Calculated properties

| Crystal | System | Functional | Si-N Wiberg bond order (bond to the leaving group) | Intrinsic atomic orbital charge on the central Si [e] | Intrinsic atomic orbital charge on the leaving N [e] | Si-F Wiberg bond order (new bond) |
|---|---|---|---|---|---|---|
| second intermediate in the cleavage of the Si–N bond of the SiBN cluster model Si(OH)3-NHBH2 by HF2⁻ in aqueous solution | 3 further explicit waters, etchant at 1 mol/L, associative path; at this point: adduct | ωB97M-V/SMD//B3LYP-D4 | 0.35 | 1.92 | -0.84 | 0.53 |